Computed values

Crystal	Symmetry	System	experiment	Theory	Remark	Result
ordered In0.2Al0.8P	No. 8	neutral V_Al center (site 2 of 4), 30-atom cell, from the pure elements	-	SevenNet-l3i5 (machine-learned potential)	-	defect formation energy 4.05 eV
SnGeSiN4	No. 11	(010) facet, 6.2 Å film	-	HSE06@PBE	-	ionization energy 6.68 eV
Ca3GeO	No. 74	-	-	GGA-PBEsol	-	energy of formation -1.64 eV/atom
CaAgCoAs2	I-4m2	-	-	SevenNet-l3i5 (machine-learned potential)	not the ground state; without LO-TO splitting	top optical phonon 218 cm-1
Al6SbAs5	No. 157	-	-	GGA-PBEsol	-	bulk modulus 69 GPa
Sc2InN3	Immm	Pb substituting for Sc, 1 in 10	-	GGA-PBEsol	-	substitution energy 7.13 eV
PbSnNF	No. 25	two-dimensional crystal, 2 layers	-	LDA	doubtful	work function 5.20 eV
alpha-SnO	No. 129	two-dimensional crystal, 1 layer	SnO (P4/nmm): ionisation energy = 4.65 eV (film, p-type, measured in air, photoelectron spectroscopy in air)	LDA	-	ionization energy 5.77 eV
WMoC	No. 156	-	-	PET-MAD-S 1.6 (machine-learned potential)	-	shear modulus (Hill average) 125.4 GPa; Young's modulus (Hill average) 328.7 GPa; elastic constant C11 460.8 GPa; elastic constant C12 189.8 GPa; elastic constant C13 205.5 GPa; elastic constant C33 475.1 GPa
Pb2SnSSe2	No. 156	-	-	GGA-PBE	-	lattice constant a 4.303 Å; lattice constant c 10.59 Å; density 7.070 g/cm³; mean distance to the nearest neighbour 2.993 Å; shortest distance between two atoms 2.959 Å
ordered ZnS0.5Te0.5	No. 156	-	-	WC	-	bulk modulus 63 GPa
Bi2Sb4Se9	-	two-dimensional crystal	-	r²SCAN	-	electron affinity 4.94 eV
ordered Ta0.5Nb0.5Ru	No. 10	(100) facet, 4.5 Å film	-	GGA-PBEsol	-	density of states within about 0.2 eV of the Fermi level 0.828 states/eV per atom
Cd3Zn2S3Se2	Cm	Bi substituting for S (next to 1 Cd and 3 Zn), 1 in 9	-	r²SCAN	-	net spin moment of the cell 1 μB; largest spin moment on one atom 0.413 μB
MoS2	-	As substituting for S in a sheet, 1 in 24	-	GFN1-xTB (tight binding)	-	calculated widest gap near the Fermi level 1.264 eV; calculated gap between filled and empty levels 0.000 eV
Ge2SiN4	No. 9	Ga_Ge center (site 1 of 2), 1 in 8	-	LDA	-	calculated widest gap near the Fermi level 2.615 eV; calculated gap between filled and empty levels 0.000 eV
LaYNb2O8	C2	-	-	HSE06@PBE	-	calculated widest gap near the Fermi level 5.541 eV; calculated gap between filled and empty levels 5.541 eV
MoGeSi	No. 107	-	-	r²SCAN	-	density of states within about 0.4 eV of the Fermi level 0.146 states/eV per atom
TiMoTe4	No. 187	Bi_Te center (next to 3 Ti), 1 in 16	-	rev-vdW-DF2	-	substitution energy 1.16 eV
Zn3SSeTe	No. 156	neutral V_Zn center (next to 4 Te), 36-atom cell	-	GGA-PBE	-	mean outward shift of the defect site's first shell of neighbours -0.263 Å; largest shift of a host atom 0.289 Å
MoSeTe	No. 160	two-dimensional crystal, 3 layers	-	PBE+D3(BJ)	-	mean distance to the nearest neighbour 2.595 Å; height between the outermost atoms 16.59 Å; mean spacing of the layers 6.551 Å
Ga2SeS	-	sheet	-	r²SCAN	-	lattice constant a 3.679 Å; height between the outermost atoms 4.667 Å
rutile GeO2	-	(001) facet, 7.2 Å film	-	PBE0@PBE	-	electron affinity 5.86 eV
AlB3N2P2	No. 8	(010) facet, 4.6 Å film	-	GGA-PBEsol	-	electron affinity 5.01 eV